hexafluoroacetylacetone (enol) adsorbed on bare Ir(111), adsorbed as the whole molecule, 0.98 per square nanometre by vdW-DF2 => shortest bond from adsorbate O to surface Ir 2.11 angstrom